First-principles data

Crystal; Symmetry; Case; Functional; Remark; Result; lab value
BaSrBi; P4/nmm; -; PET-OMat-S (machine-learned potential); -; bulk modulus 21 GPa; -
UHg2; P6/mmm; (10-10) surface, 8.8 Å film; DFT (PBEsol); -; "density of states within about 0.2 eV of the Fermi level 2.056 states/eV per atom; spin polarisation near the Fermi level 56.48 %; largest spin moment on one atom 2.690 μB"; -
HfSe3; P21/m, monoclinic; two-dimensional crystal, 1 ML; HSE06+D3; -; "mean distance to the nearest neighbour 2.520 Å; height between the outermost atoms 6.140 Å; lattice constant a 3.711 Å; lattice constant b 5.380 Å"; -
Mo2CoNi; I4/mmm, tetragonal; -; SCAN+rVV10; -; net moment 0.25 μB per atom; -
LaIrCoO6; P312; neutral H interstitial, 27-atom cell; DFT (PBEsol); -; "density of states within about 0.4 eV of the Fermi level 0.582 states/eV per atom; spin polarisation near the Fermi level -12.83 %; net spin moment of the cell 6.576 μB; largest spin moment on one atom 0.786 μB"; -
fcc VH2; -; neutral hydrogen vacancy, cell size N_atoms = 24; TPSS; -; density of states within about 0.4 eV of the Fermi level 0.548 states/eV per atom; -
TiHfPt2Se8; P2/m, monoclinic; -; r2SCAN+D3(BJ); -; "density 7.558 g/cm³; mean distance to the nearest neighbour 2.548 Å; lattice constant a 6.158 Å; lattice constant b 3.675 Å; lattice constant c 12.13 Å; β of the conventional cell 92.50 °"; -
HfMoO4; I41/amd, tetragonal; (110) facet, 7.0 Å thick layer; DFT (PBEsol); -; electron affinity 3.19 eV; -
CuAu-ordered CuInS2; -; aluminum-for-indium substitution, on 1 of 8 sublattice sites; hybrid DFT (HSE06); -; "computed widest gap near the Fermi level 1.306 eV; computed gap between filled and empty levels 1.306 eV"; undoped CuInS2 (I-42d): band gap = 1.57 eV
Ta4Ru; I4/m, tetragonal; -; PBEsol+DMFT; -; "largest lasting moment of a d shell in the paramagnet 0.000 μB; largest instantaneous moment of a d shell 1.510 μB; mass enhancement of the quasiparticles 1.015"; -
C49-TiSi2; -; (110) facet, 6.8 Å thick layer; PBEsol+DMFT; -; "largest lasting moment of a d shell in the paramagnet 0.251 μB; largest instantaneous moment of a d shell 1.669 μB; mass enhancement of the quasiparticles 1.172"; -
pyrite-type RuSe2; -; neutral ruthenium-on-selenium antisite defect, 24-atom supercell, Se-rich conditions; DFT (r2SCAN); -; defect formation energy 4.91 eV; -
Si3Ge2Sn; Cm; (010) surface, 8.0 Å film, hydrogen-capped; DFT (r2SCAN); -; computed smallest direct gap 1.308 eV; -
Ru3Ir; Pmmn; (100) surface, 6.4 Å film; hybrid DFT (HSE06); doubtful: it includes the strain energy of another functional's geometry; surface energy 2.92 J/m²; -
HAlTeO5; C2/c; -; DFT (PBEsol); -; bulk modulus 65 GPa; -
Ta4ZnGaC2; P-6m2, hexagonal; germanium-for-gallium substitution, on 1 of 4 sublattice sites; r2SCAN+rVV10; -; density of states within about 0.4 eV of the Fermi level 0.362 states/eV per atom; -
MnGaGe; P4/nmm; V substituting for Mn, 1 in 8; DFT (r2SCAN); -; "density of states within about 0.4 eV of the Fermi level 0.349 states/eV per atom; spin polarisation near the Fermi level 8.63 %; net spin moment of the cell 17.44 μB; largest spin moment on one atom 2.677 μB"; -
B2 CaPd; -; neutral interstitial nitrogen, 32-atom supercell, Ca-rich conditions; PET-OMat-S (machine-learned potential); -; defect formation energy -0.04 eV; -
CuAs3O8; C2/m, monoclinic; germanium-for-arsenic substitution (6-fold site), on 1 of 12 sublattice sites; DFT (r2SCAN); -; "net spin moment of the cell 1.071 μB; largest spin moment on one atom 0.251 μB"; -
ZnHfN2; I-42d, tetragonal; -; hybrid DFT (HSE06); -; computed band gap 3.26 eV; -
In2Ga3Al3N8; Cm, monoclinic; neutral nitrogen vacancy (site 1 of 8), 32-atom supercell, elemental reference states; DFT (r2SCAN); -; defect formation energy 4.16 eV; -
Tl4ZrTe4; C2/m; (110) surface, 4.0 Å film; hybrid DFT (HSE06); -; computed smallest direct gap 1.307 eV; -
YNb2B6; -; (10-10)-oriented slab, thickness ≈ 14 Å, indexed as {11-20} in the underlying hexagonal cell, Cr substituted for the outermost Nb; DFT (r2SCAN); -; "density of states within about 0.2 eV of the Fermi level 0.297 states/eV per atom; spin polarisation near the Fermi level -0.16 %; largest spin moment on one atom 3.001 μB"; -
Pb10Mg2Te3Se6S3; I4/mmm, tetragonal; -; DFT (r2SCAN); -; hole mass (harmonic mean over directions) 0.126 m_e; -